At the r²SCAN+rVV10 level, single Na atom on suspended single-layer GaS with one V_S in the top face (landing site when arriving from above) shows a Bader partial charge of sodium of 0.90 e, a Hirshfeld spin moment of Na of 0.01 μB, a total magnetic moment of 1 μB and a distance of closest approach between Na and S atoms of 2.71 angstrom.

According to r²SCAN (VASP), interstitial Na at the intrinsic stacking fault on (111) in InSb (#216) (charge state +1) has a sodium Bader net charge at the most energetically favourable site within the fault of 0.8 e, a minimum Na–Sb separation for the most stable site within the fault of 3.133 angstrom, a Bader charge on Na in the bulk-like region far from the fault of 0.8 e and a d_min(Na–In) far from the fault of 3.025 angstrom.

According to r²SCAN+rVV10, Na/1H-MoSe2 monolayer with one upper-face Se monovacancy (one Na atom, no substrate) (adsorption geometry, approach from the underside) has a Bader partial charge of sodium of 0.90 e, a Hirshfeld spin moment of Na of 0.00 μB, a total magnetic moment of 1 μB and a distance of closest approach between Na and Se atoms of 2.84 angstrom.

At the r²SCAN+rVV10 level, a single Na atom on unsupported pristine trigonal-prismatic (1H) monolayer MoS2 at 2% equibiaxial tensile strain (as adsorbed) shows a Bader partial charge of sodium of 0.91 e and a distance of closest approach between Na and S atoms of 2.76 angstrom.

At the r2SCAN level, an Na atom inserted into amorphous Al2O3 (charge: +1, configurational average over supercells) (remark: a learned potential made the glass) shows a Q_Bader(Na) at the saddle point of the migration path of 0.85 e, a total magnetisation at the diffusion saddle point of 0 μB, a nearest-neighbor distance of Na at the transition state of migration of 1.99 angstrom and an elastic strain energy of the glass network at the migration transition state of 2.37 eV.

According to r2SCAN, an extra Na atom in porous OSG (SiCOH) with CH3:Si = 2:3 (charge: 0, configurational average over supercells) (remark: the glass is a bond-switching model) has a Q_Bader(Na) at the saddle point of the migration path of 0.23 e, a total magnetisation at the diffusion saddle point of 1 μB, a nearest-neighbor distance of Na at the transition state of migration of 3.06 angstrom and an elastic strain energy of the glass network at the migration transition state of 0.02 eV.

At the r²SCAN+rVV10 level, Na adatom on free-standing 1L 1H-MoTe2 with one top-face Te atom exchanged for O (adsorption geometry, approach from the underside) shows a Bader partial charge of sodium of 0.88 e, a Hirshfeld spin moment of Na of 0.00 μB, a total magnetic moment of 1 μB and a distance of closest approach between Na and Te atoms of 3.04 angstrom.

According to r²SCAN (VASP), interstitial Na at the coherent twin boundary on (111) in InP (#216) (rotational twin, charge state +1) has a sodium Bader net charge at the most energetically favourable site within the fault of 0.8 e, a minimum Na–P separation for the most stable site within the fault of 2.774 angstrom, a Bader charge on Na in the bulk-like region far from the fault of 0.8 e and a d_min(Na–P) far from the fault of 2.624 angstrom.

According to r2SCAN, an Na atom inserted into amorphous Ga2O3 (charge: +1, configurational average over supercells) (remark: a learned potential made the glass) has a Bader charge of Na in the initial-state minimum before the hop of 0.89 e, a N↑ − N↓ in the initial state of migration of 0 μB, a shortest interatomic distance to Na in the initial state of migration of 2.21 angstrom and a lattice strain energy of the amorphous network before the migration jump of 0.53 eV.

According to r2SCAN, Na diffusion via vacancies in CoSi2 (#225) (substitutional on the Si site, paired with V_Si) has a Q_Bader(Na), lowest-energy state of 0.82 e, a Na magnetic moment in the lowest-energy configuration of 0.0 μB, a relaxation volume Ω_rel of the lowest-energy state of -0.3 Å3, a nearest sodium-silicon separation in the lowest-energy state of 3.02 angstrom and a nearest sodium-cobalt separation in the lowest-energy state of 3.19 angstrom.

At the r²SCAN+rVV10 level, Na single atom on free-standing 1L h-BN with a 5-7-7-5 Stone-Wales defect (adsorption geometry, approach from the underside) (remark: the atom heals the defect) shows a Bader partial charge of sodium of 0.11 e, a Hirshfeld spin moment of Na of 0.83 μB, a total magnetic moment of 1 μB, a distance of closest approach between Na and N atoms of 3.63 angstrom and a distance of closest approach between Na and B atoms of 3.88 angstrom.

According to r2SCAN, an Na atom inserted into amorphous Ta36Si14N50 (inserted into the largest voids, then relaxed, average over sites) (remark: a learned potential made the glass) has a net Bader charge on Na at the saddle point of the lowest-barrier jump of 0.81 e, a Bader volume of Na at the saddle point of the lowest-barrier hop of 6.9 Å3, a magnetic moment of Na at the saddle point of the jump with the lowest migration barrier of 0.0 μB and a minimum Na–neighbour separation at the saddle point of the most facile hop of 2.14 angstrom.

At the r²SCAN+rVV10 level, a single Na atom on free-standing graphene with a V_C monovacancy, 2% biaxial tensile strain (as adsorbed) shows a Bader partial charge of sodium of 0.89 e, a Hirshfeld spin moment of Na of 0.06 μB, a total magnetic moment of 3 μB and a distance of closest approach between Na and C atoms of 2.45 angstrom.

According to r²SCAN+rVV10, 1T-PtSe2 monolayer, free-standing, with one top-side Se point vacancy and one Na atom (landing site when arriving from above) has a Bader partial charge of sodium of 0.87 e, a Hirshfeld spin moment of Na of 0.01 μB, a total magnetic moment of 1 μB and a distance of closest approach between Na and Pt atoms of 2.99 angstrom.

According to r2SCAN, an Na atom inserted into amorphous Ta75Si25 (inserted into the largest voids, then relaxed, average over sites) (remark: a learned potential made the glass) has a net Bader charge on Na at the saddle point of the lowest-barrier jump of 0.70 e, a Bader volume of Na at the saddle point of the lowest-barrier hop of 6.7 Å3, a magnetic moment of Na at the saddle point of the jump with the lowest migration barrier of 0.0 μB and a minimum Na–neighbour separation at the saddle point of the most facile hop of 2.52 angstrom.

According to r2SCAN, a single Na interstitial in H-free a-SiOC containing 9% C (q = +1, average of the lowest-energy sites of the cells) (remark: the glass is a bond-switching model) has a Bader partial charge of sodium of 0.92 e and a total magnetic moment of 0 μB.

According to rev-vdW-DF2, lone sodium atom on a free-standing one-layer 1H-NbS2 membrane with one vacant S column (two S atoms missing) (as adsorbed) has a Bader partial charge of sodium of 0.88 e, a Hirshfeld spin moment of Na of 0.00 μB, a total magnetic moment of 0 μB, a distance of closest approach between Na and S atoms of 2.84 angstrom and a distance of closest approach between Na and Nb atoms of 3.50 angstrom.

According to r2SCAN, diffusion of interstitial Na in NiSi (#62) (lattice parameters b < a < c) has a Q_Bader(Na), lowest-energy state of 0.74 e, a Na magnetic moment in the lowest-energy configuration of 0.0 μB, a relaxation volume Ω_rel of the lowest-energy state of 23.9 Å3, a nearest sodium-silicon separation in the lowest-energy state of 2.49 angstrom and a nearest sodium-nickel separation in the lowest-energy state of 2.53 angstrom.

According to r2SCAN, an extra Na atom in amorphous SiO2 of ordinary density, built by bond switching (charge 0, mean over cells) (remark: the glass is a bond-switching model; charge or spin leaves the guest in some cells) has a Bader charge of Na in the initial-state minimum before the hop of 0.70 e, a N↑ − N↓ in the initial state of migration of 1 μB, a shortest interatomic distance to Na in the initial state of migration of 2.49 angstrom and a lattice strain energy of the amorphous network before the migration jump of 0.15 eV.

At the r2SCAN level, interstitial Na at the extrinsic stacking fault on (0001) in GaN (#186) (charge state +1) shows a QTAIM charge q(Na) on the minimum-energy site in or adjoining the fault of 0.79 e, a nearest-neighbour distance for Na at its most stable site in or next to the fault of 2.131 angstrom, a Bader charge on Na in the bulk-like region far from the fault of 0.79 e and a shortest bond length of Na in the bulk-like region away from the fault of 2.131 angstrom.

According to r²SCAN (VASP), interstitial Na at the extrinsic stacking fault on (111) in GaAs (F-43m) (charge +1) has a QTAIM charge q(Na) on the minimum-energy site in or adjoining the fault of 0.8 e, a distance from Na to its nearest As neighbor at the most energetically favorable site within or next to the fault of 2.731 angstrom, a Bader charge on Na in the bulk-like region far from the fault of 0.8 e and a d_min(Na–Ga) far from the fault of 2.638 angstrom.